First-principles data

compound	symmetry	case	method	electronic density of states near the Fermi level (within about 0.4 eV) [states/eV per atom]
barium bismuth oxide Ba6Bi3O2	I4/mmm	neutral O(i), 33 atoms per supercell	hybrid DFT (HSE06)	0.556
niobium molybdenum nitride NbMoN2	Pmma	-	OFR2	0.429